Formula, System, Method, Remark, Result
reaction Ni(CH2CHCH2)(Cp)* → Ni(cyclo[CCHCHCHCH])(CH2CHCH2)* + H* on Ni-terminated δ-Ni2Si(100) (axes b < a < c) precovered with 3.8 Cl per nm², 1.05 nm² cell, harmonic transition-state theory on optB88-vdW//rev-vdW-DF2, "the same calculation in rev-vdW-DF2 missed its lab check on clean surfaces' barriers; the layer rearranges into a higher form than its reference, and a lower one may exist; may be too fast, as any rise to the separated fragments isn't counted", "log10 of the forward rate constant in s⁻¹ (200 °C) 0.1; log10 of the forward rate constant in s⁻¹ (300 °C) 2.4; log10 of the forward rate constant in s⁻¹ (400 °C) 4.0; log10 of the reaction probability per collision from the gas (300 °C, if the layer doesn't block it) 0.0"
the reaction Rh(CH2CHCHCH2)* + O* → Rh* + CH2CHCH(CH2)O* on Rh(100), -, harmonic transition-state theory on RPBE//rev-vdW-DF2, an earlier saddle may be higher, "log10 of the forward rate constant in s⁻¹ (200 °C, per site at unit coverages) -9.0; log10 of the forward rate constant in s⁻¹ (300 °C, per site at unit coverages) -5.3; log10 of the forward rate constant in s⁻¹ (400 °C, per site at unit coverages) -2.7; log10 of the backward rate constant in s⁻¹ (300 °C, per site at unit coverages) 3.0"